[PET-OMat-S (machine-learned potential)] tetragonal K2ICl [P4/mmm]: cell volume per atom = 40.3 Å3/atom